First-principles data

With DD-PBE0 on HSE06 geometries, we obtain for the manganese–oxygen complex (MnGa–ON) in α-gallium mononitride (charge +1, spin 2, about Cs symmetry, nucleus: Ga with 4 N at 1.93 to 1.95 Å, 3.23 Å from the atom with the most spin, mean of 2 alike) a ⁶⁹Ga quadrupole coupling constant of -3.81 MHz and a spin density integrated over the atom's Voronoi cell of 0.013 electrons.